DFT results

We ran HSE06 on r²SCAN geometries on a Zn atom (bonded to 4 O; 3.64 Å from the defect) at an O vacancy holding one H (charge +1; as H on metal; the missing O was bonded to 1 Ga and 2 Zn; nearest metals Ga at 1.7 Å, Zn at 1.8 Å, Zn at 2.4 Å, Zn at 3.3 Å and Zn at 3.4 Å) in amorphous InGaZnO4 of low density (5.53 g/cm³) (remark: such values missed their lab check; a learned potential made the glass) and found that its ⁶⁷Zn quadrupole coupling constant (C_Q) is 24.2 MHz. We ran r2SCAN on a Zn atom (bonded to 4 O; 3.32 Å from the defect) at an O vacancy (charge 0; the missing O was bonded to 2 In and 3 Zn; nearest metals Zn at 1.7 Å, In at 2.0 Å, Zn at 2.2 Å, Zn at 2.6 Å and In at 2.6 Å) in indium zinc oxide (amorphous, 1 In per 1 Zn) (remark: such values missed their lab check; a learned potential made the glass) and found that its ⁶⁷Zn quadrupole coupling constant (C_Q) is 16.0 MHz and its EFG asymmetry parameter η is 0.83. We ran HSE06 on r²SCAN geometries on a Zn atom (bonded to 4 O at 1.88 to 2.08 Å) (the highest in coupling of 3 such) in amorphous In-Ga-Zn oxide (In:Ga:Zn = 1:1:4) (defect-free, quenched sample 2) (remark: such values missed their lab check; a learned potential made the glass) and found that its ⁶⁷Zn quadrupole coupling constant (C_Q) is 23.1 MHz. We ran r2SCAN on a Zn atom (bonded to 4 O at 1.92 to 2.08 Å) in amorphous oxide with a metal composition of In:Ga:Zn = 1:3:2 (melt-quench model no. 1, without defects) (remark: such values missed their lab check; a learned potential made the glass) and found that its ⁶⁷Zn quadrupole coupling constant (C_Q) is 23.3 MHz and its EFG asymmetry parameter η is 0.41. We ran LAK on r²SCAN geometries on a Zn atom (bonded to 4 O at 1.95 to 2.11 Å) in amorphous Ga-Zn oxide (Ga:Zn = 2:1) (defect-free, quenched sample 2) (remark: such values missed their lab check; a learned potential made the glass) and found that its ⁶⁷Zn quadrupole coupling constant (C_Q) is 24.4 MHz. We ran LAK on r²SCAN geometries on a Zn atom (bonded to 4 O; 3.69 Å from the defect) at interstitial H (charge -1; as a hydroxyl; nearest metals Ga at 2.4 Å, In at 2.7 Å, In at 2.8 Å, Zn at 3.0 Å and In at 3.0 Å) in amorphous oxide with a metal composition of In:Ga:Zn = 1:1:2 (remark: such values missed their lab check; a learned potential made the glass; it may ionize in a larger cell; metals trap two of the electrons, and in HSE06 such forms are almost never as stable as charge +1; includes a lasting rearrangement of the glass) and found that its ⁶⁷Zn quadrupole coupling constant (C_Q) is 22.2 MHz. We ran HSE06 on r²SCAN geometries on a Zn atom (bonded to 5 O; 2.44 Å from the defect) at an O vacancy holding two H (charge +2; as one H on metal and a hydroxyl; the missing O was bonded to 2 In, 1 Ga and 1 Zn; nearest metals Zn at 1.9 Å, In at 2.2 Å, Ga at 2.4 Å, In at 2.6 Å and Zn at 3.2 Å) in amorphous oxide with a metal composition of In:Ga:Zn = 2:1:2 (remark: such values missed their lab check; a learned potential made the glass; the sign means little, as η is near 1) and found that its ⁶⁷Zn quadrupole coupling constant (C_Q) is 4.9 MHz. When a Zn atom (bonded to 4 O; 3.62 Å from the defect) at an O vacancy holding one H (charge -1; as H on metal; the missing O was bonded to 3 In and 1 Zn; nearest metals In at 1.7 Å, Zn at 2.0 Å, Zn at 2.2 Å, Zn at 2.7 Å and Zn at 3.0 Å) in indium zinc oxide (amorphous, 1 In per 3 Zn) is calculated with r2SCAN (remark: such values missed their lab check; a learned potential made the glass; it may ionize in a larger cell; metals trap two of the electrons, and in HSE06 such forms are almost never as stable as charge +1), the ⁶⁷Zn quadrupole coupling constant (C_Q) is 13.2 MHz and the EFG asymmetry parameter η is 0.79.